Computed values

Compound & Symmetry & Theory & Result \\
\hline
Sn$_3$Cs$_2$Cl$_8$ & C2/m & r2SCAN+rVV10 & nearest neighbours (Sn–Cl) 2.65 Å; nearest neighbours (Cs–Cl) 3.38 Å \\
CeVSb3 & Pbcm & r2SCAN+rVV10 & nearest neighbours (V–Sb) 2.75 Å; nearest neighbours (Sb–Sb) 3.05 Å; nearest neighbours (Ce–Sb) 3.26 Å \\
Zn$_5$Ti$_2$Si & Pbam & DFT-r2SCAN & nearest neighbours (Ti–Si) 2.58 Å; nearest neighbours (Zn–Zn) 2.64 Å \\
Ag$_4$MgSb & C2/m & DFT-r2SCAN & nearest neighbours (Ag–Ag) 2.91 Å; nearest neighbours (Mg–Ag) 2.94 Å; nearest neighbours (Ag–Sb) 3.00 Å \\
TlAcBi2O6 & R3 & DFT-r2SCAN & nearest neighbours (Bi–O) 2.19 Å; nearest neighbours (Tl–O) 2.25 Å; nearest neighbours (Ac–O) 2.44 Å \\
TiNpCdO$_6$ & P-31c & r2SCAN+U & nearest neighbours (Ti–O) 1.97 Å; nearest neighbours (Np–O) 2.06 Å; nearest neighbours (Cd–O) 2.34 Å \\
CuPtLa & P-6m2 & DFT-r2SCAN & nearest neighbours (Pt–Cu) 2.52 Å; nearest neighbours (La–Cu) 3.20 Å \\
C$_{18}$H$_{18}$Cu$_3$N$_{18}$Na$_2$O$_6$ & P-1 & r2SCAN+rVV10 & nearest neighbours (Na–O) 2.26 Å \\
AuSrSb & P-6m2 & r2SCAN+rVV10 & nearest neighbours (Au–Sb) 2.69 Å; nearest neighbours (Sr–Sb) 3.50 Å \\
Ti$_3$Te$_5$ & P-1 & r2SCAN+rVV10 & nearest neighbours (Ti–Te) 2.72 Å \\
Cs3HoNb2O8 & P-3m1 & DFT-r2SCAN & nearest neighbours (Nb–O) 1.79 Å; nearest neighbours (Ho–O) 2.26 Å; nearest neighbours (Cs–O) 2.85 Å \\
Ag$_5$Cu$_3$P$_4$O$_{16}$ & C2/c & r2SCAN+U & nearest neighbours (P–O) 1.52 Å; nearest neighbours (Cu–O) 1.92 Å; nearest neighbours (Ag–O) 2.21 Å \\
IrRhCo$_2$ & P4mm & DFT-r2SCAN & nearest neighbours (Co–Co) 2.41 Å; nearest neighbours (Co–Rh) 2.59 Å; nearest neighbours (Co–Ir) 2.60 Å \\
Pt5Cu6Ag & Cmmm & DFT-r2SCAN & nearest neighbours (Pt–Cu) 2.62 Å; nearest neighbours (Cu–Ag) 2.64 Å \\
Sn$_2$RuY$_6$ & P-62m & DFT-r2SCAN & nearest neighbours (Y–Ru) 2.91 Å; nearest neighbours (Y–Sn) 3.17 Å \\
Ba2Y3Se6 & C2/m & r2SCAN+rVV10 & nearest neighbours (Y–Se) 2.88 Å; nearest neighbours (Ba–Se) 3.22 Å \\
HfTeSe & P2$_1$/m & r2SCAN+rVV10 & nearest neighbours (Hf–Se) 2.66 Å; nearest neighbours (Hf–Te) 2.88 Å \\
ZnRh$_3$V$_2$ & P4/mmm & DFT-r2SCAN & nearest neighbours (V–Rh) 2.56 Å; nearest neighbours (Rh–Zn) 2.64 Å \\
Ni$_3$AsSe & Pmc2$_1$ & DFT-r2SCAN & nearest neighbours (Ni–As) 2.27 Å; nearest neighbours (Ni–Se) 2.32 Å \\
Pd$_5$CoTe & P4/mmm & DFT-r2SCAN & nearest neighbours (Pd–Te) 2.68 Å; nearest neighbours (Co–Pd) 2.73 Å; nearest neighbours (Pd–Pd) 2.73 Å \\
C$_{18}$H$_{16}$Cl$_2$N$_4$O$_2$S$_2$ & P-1 & r2SCAN+rVV10 & nearest neighbours (H–N) 1.02 Å; nearest neighbours (C–H) 1.08 Å; nearest neighbours (C–O) 1.23 Å; nearest neighbours (C–N) 1.33 Å; nearest neighbours (C–C) 1.38 Å; nearest neighbours (C–S) 1.68 Å \\
C15H12Cl2N2O2 & P-1 & r2SCAN+rVV10 & nearest neighbours (H–N) 1.02 Å; nearest neighbours (C–H) 1.08 Å; nearest neighbours (C–O) 1.23 Å; nearest neighbours (C–N) 1.29 Å; nearest neighbours (C–C) 1.38 Å; nearest neighbours (C–Cl) 1.73 Å \\
langasite-type Zn$_3$La$_3$Ge$_2$SbO$_{14}$ & - & DFT-r2SCAN & nearest neighbours (Ge–O) 1.75 Å; nearest neighbours (Zn–O) 1.91 Å; nearest neighbours (Sb–O) 1.99 Å; nearest neighbours (La–O) 2.38 Å \\
Pt$_4$LaBa$_5$ & C2/m & DFT-r2SCAN & nearest neighbours (La–Pt) 3.04 Å; nearest neighbours (Ba–Pt) 3.06 Å \\